Calculated properties

We ran HSE06 on r2SCAN+rVV10 geometries on a substrate-free ZrO<sub>2</sub> film 8 cation layers thick, cut parallel to the (112) plane of the tetragonal P42/nmc crystal (indexed on a 3.6 × 3.6 × 5.2 Å cell, at +1.5% biaxial strain, bare) (remark: not checked against measurements) and found that its energy of the equally strained crystal that it was cut from relative to the bulk monoclinic (P21/c) phase without strain is 111.1 meV per cation.

We ran one-shot HSE06 on r2SCAN+rVV10 orbitals and geometries on a free-standing (111) film of 5 cation layers cut from polar orthorhombic (Pca21) HfO2 (polar axis c, at +1.5% biaxial strain, bare) (remark: not checked against measurements) and found that its energy of the equally strained crystal that it was cut from relative to the bulk monoclinic (P21/c) phase without strain is 86.6 meV per cation.